## (010)-oriented orthorhombic AlAu surface [Pnma, orthorhombic], 5.3 Å slab
HSE06 results
average DOS within approximately ±0.2 eV of the Fermi level: 0.239 states/eV per atom

## (100)-oriented tetragonal InPt4 surface [I4/m, tetragonal], 12.5 Å slab
HISS results
remark: doubtful: it includes the strain energy of another functional's geometry
surface energy: 1.77 J m⁻²

## monoclinic Zn8CuHf3 [Cm, monoclinic], neutral zinc vacancy (V_Zn) (site 2 of 4), 36 atoms per supercell
r2SCAN+SOC results
average DOS within approximately ±0.4 eV of the Fermi level: 0.611 states/eV per atom

## tetragonal NiCoZr4 [I422, tetragonal]
v2-sregTM results
calculated VBM–CBM gap: 0.00 eV

## triclinic Al2Te2BrI [P1, triclinic]
EV93 results
harmonic mean of the directional hole effective masses: 0.789 m₀

## rhombohedral RuLaBa2O6 [R-3, rhombohedral], neutral oxygen vacancy (V_O), 30-site supercell, all Δμ = 0 relative to the elemental phases
PBEsol results
remark: not the ground state
formation energy: 3.82 eV

## (11-20)-oriented hexagonal ScLaO3 surface [P-6m2, hexagonal], 11.9 Å slab
LDA results
IP: 5.25 eV

## SrLa2P2N6 [P-1], neutral La vacancy, 33-atom cell, from the pure elements
r2SCAN results
formation energy: 7.24 eV